Calculated properties

N4Sc3Ti in Cmmm | LDA+U | electronic DOS in a window of about ±0.4 eV centered on the Fermi energy: 0.183 states/eV per atom
CoSiTi in P21/m | PBEsol+SOC | electronic DOS in a window of about ±0.4 eV centered on the Fermi energy: 0.750 states/eV per atom
α-Sr2VO4 in I4/mmm | r²SCAN-L | electronic DOS in a window of about ±0.4 eV centered on the Fermi energy: 0.284 states/eV per atom | spin polarization around the Fermi energy: 86.67 % | largest on-site spin moment: 0.899 μB
L10 IrV | rev-vdW-DF2 | electronic DOS in a window of about ±0.4 eV centered on the Fermi energy: 1.079 states/eV per atom
TiCu2Al in P4mm | TM | electronic DOS in a window of about ±0.4 eV centered on the Fermi energy: 0.457 states/eV per atom
Ge4LaRh2Y in C2/m | r²SCAN+SOC | electronic DOS in a window of about ±0.4 eV centered on the Fermi energy: 0.393 states/eV per atom
Al3Co3Ti2 in P4mm | r²SCAN | electronic DOS in a window of about ±0.4 eV centered on the Fermi energy: 0.577 states/eV per atom
C2Nb3Ta in Pmn21, Va_C^× (next to 4 Nb and 2 Ta), 24-atom cell | mBEEF | electronic DOS in a window of about ±0.4 eV centered on the Fermi energy: 0.505 states/eV per atom
Al4Co3Cu in P4/mmm | HSE | electronic DOS in a window of about ±0.4 eV centered on the Fermi energy: 0.228 states/eV per atom
BiLa4Te7 in P-4m2, Va_La^× (next to 9 Te), 24-atom cell | r²SCAN+SOC | electronic DOS in a window of about ±0.4 eV centered on the Fermi energy: 0.348 states/eV per atom
Co2NiAgAl4 in C2/m | r²SCAN | electronic DOS in a window of about ±0.4 eV centered on the Fermi energy: 0.452 states/eV per atom
Ta2CrPd9 in P4/mmm, neutral Pd vacancy (site 1 of 4), 24-atom cell | r²SCAN | electronic DOS in a window of about ±0.4 eV centered on the Fermi energy: 0.448 states/eV per atom | spin polarization around the Fermi energy: 42.83 % | total spin magnetic moment of the cell: 8.804 μB | largest on-site spin moment: 3.936 μB
NiPV in P-62m, Va_V^×, 27-atom cell | GGA-PBEsol | electronic DOS in a window of about ±0.4 eV centered on the Fermi energy: 0.847 states/eV per atom
La8P4S3 in C2/m, neutral La vacancy (next to 3 P and 3 S), 30-atom cell | mBEEF | electronic DOS in a window of about ±0.4 eV centered on the Fermi energy: 0.493 states/eV per atom
Hf5TiC6 in P4/mmm, Y substituting for Hf (site 3 of 3), 1 in 20 | r²SCAN | electronic DOS in a window of about ±0.4 eV centered on the Fermi energy: 0.141 states/eV per atom
Ag3AuSc2 in P4mm | r²SCAN+SOC | electronic DOS in a window of about ±0.4 eV centered on the Fermi energy: 0.370 states/eV per atom